Computed values

Ga2Ir2Y3Sb2 in C2/m, No. 12, uniaxial [001] strain of +1.5%, laterally clamped by DFT (PBEsol) → average nearest-neighbour interatomic distance 2.694 angstrom, smallest first-neighbour distance of gallium 2.524 angstrom, longest Ga–X distance (X = first-shell neighbor) 2.524 angstrom